Calculations on an undercoordinated Si atom with three O neighbours near the interface in model 4 of SiO₂ on Si(001) (3.3 Å into the amorphous SiO2 from interface 1, total charge 0, reaction: Si• + HF → Si-F + H) with LC-ωPBE (remark: one path at one site in one model; the released atom ends up bonded, not free; not checked against measurements) yield a saddle-point energy relative to the neutral dangling bond and HF at infinite separation of 1.22 eV.
With HSE06, we obtain for Ge dangling bond with two Ge and one O back bonds near the Ge(001)/GeO₂ interface (0.9 Å into the Ge from interface 1, total charge 0, reaction: Ge• + HF → Ge-F + H) (remark: one path at one site in one model; a route with other bond changes is lower; the path isn't fully converged; more than one step, with one saddle converged; not checked against measurements) a saddle-point energy relative to the neutral dangling bond and HF at infinite separation of 1.76 eV.